Calculated properties

When orthorhombic Al2 As2 Ga1 P1 (space group Imm2, orthorhombic) is calculated with MVS, the calculated smallest direct gap is 2.397 eV. We ran r2SCAN+SOC on monoclinic platinum telluride PtTe$_5$ (space group P2/m, monoclinic) (+2.25% shear strain between [010] and [100]) and found that its calculated band gap is 0.0 eV.